We ran DFT-HSE06 on Zr2V2W3 (space group R-3m) and found that its formation energy per atom is 0.14 eV atom⁻¹.